| crystal | symmetry | method | result |
|---|---|---|---|
| rhombohedral Ca3SnI8 | #166 | r²SCAN+rVV10 | effective mass of electrons 0.44 mₑ |
| orthorhombic Mg3Ni2Ga9 | #71 | DFT (r2SCAN) | small-sphere absorption in water over the 400–700 nm range 9.5 μm²/μm³; small-sphere absorption in water over the 700–1350 nm range 3.2 μm²/μm³ |
| tetragonal La5AsS4 | #139 | r²SCAN+rVV10 | real part ε_1 of the complex permittivity for 633 nm light -0.10; optical dielectric constant (imaginary part, 633 nm) 2.5 |
| orthorhombic BeBrCl | #46 | r²SCAN + spin-orbit coupling | spin splitting ΔE_VB 7 meV; linear-in-k valence-band spin-splitting parameter 0.11 eV Å; CB spin splitting 0.00 meV |